Simulation summary

Compound & Symmetry & Method & Result \\
\hline
GaBP$_{2}$ & P3m1 & GGA-PBEsol & lowest optical phonon frequency at Γ (imaginary shown as negative) 66.90 cm^-1 \\
TiCo$_{2}$Al$_{5}$ & I4/mmm & MACE-MPA-0 (machine-learned potential) & lowest optical phonon frequency at Γ (imaginary shown as negative) 150.5 cm^-1 \\
BaYSe$_{2}$H & P4/mmm & PET-MAD-S 1.6+D3(BJ) (machine-learned potential) & lowest optical phonon frequency at Γ (imaginary shown as negative) 21.40 cm^-1 \\
Nb2W2CN2 & Imm2 & SevenNet-0 (machine-learned potential) & lowest optical phonon frequency at Γ (imaginary shown as negative) 62.37 cm^-1 \\
HfZrAg & I4mm & PET-MAD-S 1.6 (machine-learned potential) & lowest optical phonon frequency at Γ (imaginary shown as negative) 121.7 cm^-1 \\
Zr$_{4}$Ta$_{4}$SiGe$_{3}$ & Pm & PET-OMAD-S (machine-learned potential) & lowest optical phonon frequency at Γ (imaginary shown as negative) 87.31 cm^-1 \\
Pt$_{5}$Zn & P4/mmm & GGA-PBEsol & lowest optical phonon frequency at Γ (imaginary shown as negative) 48.95 cm^-1 \\
V2RhPd & P4/mmm & HISS & lowest optical phonon frequency at Γ (imaginary shown as negative) 90.12 cm^-1 \\
Pb6SSe3Te2 & P3m1 & PET-OMAD-S (machine-learned potential) & lowest optical phonon frequency at Γ (imaginary shown as negative) 26.73 cm^-1 \\
RbKHgTe & F$\bar{4}$3m & GGA-PBEsol & lowest optical phonon frequency at Γ (imaginary shown as negative) 36.41 cm^-1; average ε$_{∞}$ 6.803; long-wavelength refractive index n$_{∞}$ averaged over polarisation directions 2.608; birefringence n$_{∥}$ − n$_{⊥}$ relative to the optic axis 0.000 \\
Pb$_{4}$CdSe$_{2}$Te$_{3}$ & I4mm & PET-OMat-S (machine-learned potential) & lowest optical phonon frequency at Γ (imaginary shown as negative) -38.50 cm^-1 \\
Be4FeSi & F-43m & GGA-PBEsol & lowest optical phonon frequency at Γ (imaginary shown as negative) 267.4 cm^-1 \\
ScPd$_{6}$Te & P4/mmm & PET-OMat-S (machine-learned potential) & lowest optical phonon frequency at Γ (imaginary shown as negative) 60.19 cm^-1 \\
cadmium metavanadate & Amm2 & MACE-MPA-0+D3(BJ) (machine-learned potential) & lowest optical phonon frequency at Γ (imaginary shown as negative) 44.43 cm^-1 \\
Cu$_{4}$PtAl$_{5}$ & P4/mmm & HSE & lowest optical phonon frequency at Γ (imaginary shown as negative) 66.22 cm^-1 \\
C$_{6}$H$_{4}$Br$_{2}$O$_{2}$S & Pc & rVV10 & lowest optical phonon frequency at Γ (imaginary shown as negative) 24.59 cm^-1 \\